Simulation summary

a-HfO2 slab with 6.7 surface OH per nm², iodoethane adsorbed, 1.19 nm² cell by transition-state theory on ωB97M-V//r²SCAN+rVV10 (remark: not checked against measurements; one patch of a glass that a learned potential made) => Arrhenius activation energy of molecular desorption at 250 °C 0.81 eV, log10(k_des/s⁻¹) for molecular desorption at 150 °C 6.5, log10(k_des/s⁻¹) for molecular desorption at 250 °C 8.4, log10(k_des/s⁻¹) for molecular desorption at 350 °C 9.6, log10(k_des/s⁻¹) for molecular desorption at 450 °C 10.5
a-TiO2 slab with 4.1 surface OH per nm², tetrakis(dimethylamido)titanium adsorbed on a full inhibitor layer of aniline (bound by aniline + OH* → C6H6N* + H2O; 2.7 per nm²), less one molecule per cell,, 1.46 nm² cell by transition-state theory on rev-vdW-DF2//r²SCAN+rVV10 (remark: not checked against measurements; one patch of a glass that a learned potential made; with estimated vibrations) => Arrhenius activation energy of molecular desorption at 250 °C 1.20 eV, log10(k_des/s⁻¹) for molecular desorption at 150 °C 7.0, log10(k_des/s⁻¹) for molecular desorption at 250 °C 9.8, log10(k_des/s⁻¹) for molecular desorption at 350 °C 11.6